PBEsol gives a single Mo adatom on the Cu(111) surface whose outermost layer is one-quarter Si (remark: not checked against measurements; functionals disagree on its spin; the added element's arrangement is assumed) a minimum activation energy for surface diffusion by hopping of 0.653 eV.
RPBE gives a C adatom on Mo(110) (remark: the same calculation in r2SCAN+rVV10 missed its lab check on barriers) a minimum activation energy for surface diffusion by hopping of 1.007 eV.
PBEsol predicts that an isolated Mo atom on Ru(0001) precovered with 1/4 monolayer of O (remark: not checked against measurements; the adatom is metastable, as it's lower once it enters or rearranges the surface; it may sink or react before it hops; the added element's arrangement is assumed) has a minimum activation energy for surface diffusion by hopping of 1.150 eV.
RPBE predicts that a single Mo adatom on the Co(0001) surface whose outermost layer is one-quarter Ir (remark: not checked against measurements; functionals disagree on its spin; the added element's arrangement is assumed) has a minimum activation energy for surface diffusion by hopping of 0.400 eV.